Simulation summary

When VLaP2 (Cm, #8) is calculated with r2SCAN+rVV10, the net magnetic moment is 0.0 μB per atom. When CuInZrTe4 (Cmcm) is calculated with r2SCAN+rVV10, the net magnetic moment is 0.0 μB per atom. We ran DFT (r2SCAN) on thortveitite-type scandium pyrogermanate and found that its net magnetic moment is 0.0 μB per atom. When ScIn4N5 (Pnnm) is calculated with DFT (r2SCAN), the net magnetic moment is 0.0 μB per atom. When V2ReMn (Fm-3m) is calculated with DFT (r2SCAN), the net magnetic moment is 0.0 μB per atom. When Bi2SiSe5 (C2/m, #12) is calculated with r2SCAN+rVV10, the net magnetic moment is 0.0 μB per atom. We ran DFT (r2SCAN) on half-Heusler TiIrAs (F-43m) and found that its net magnetic moment is 0.0 μB per atom. We ran r2SCAN+rVV10 on Nb2SiO7 (F222) and found that its net magnetic moment is 0.0 μB per atom. We ran r2SCAN+U on VHfO3 (P6_3/mmc, #194) and found that its net magnetic moment is 0.6 μB per atom. When HfMg4N4 (Pnnm, #58) is calculated with r2SCAN+rVV10, the net magnetic moment is 0.0 μB per atom. When RuAgLaO4 (P1, #1) is calculated with r2SCAN+U, the net magnetic moment is 0.0 μB per atom. When RuMnO4 (P2_1/c, #14) is calculated with r2SCAN+U, the net magnetic moment is 0.0 μB per atom.